Calculated properties

crystal & space group & system & theory & result \\
\hline
GaAlO3 & R-3 & (11-20) surface, 7.3 Å film & HSE06@PBE & E$_{vac}$ − E$_{CBM}$ 4.31 eV \\
Cd$_2$As$_3$P & C2 & - & GGA-PBEsol & v$_t$ (polycrystal) 1.990 km/s; Debye temperature from elastic wave velocities 229.7 K \\